Simulation summary

With EAM (force field), we obtain for the (100) surface of AuCu3 (space group I4/mmm) (3.7 Å film) a surface formation energy of 1.5 J/m2.
Calculations on the TaNbCN(11-20) surface (space group P3m1) (6.0 Å slab) with DFT-PBEsol yield a surface formation energy of 3.1 J/m2.